1. p(2×2)-O on Ru(0001) at a quarter monolayer in hcp hollows, band of the symmetric Ru-O stretch of O bonded to Mo and two Ru (one mode per cell) at the reacting site after the step MoO2Cl2 → MoO2Cl* + Cl*, 1.0 nm² surface cell: DFT-PBEsol (remark: not checked against measurements; the product may have lower forms) out-of-plane IR intensity per cell 2.5 km/mol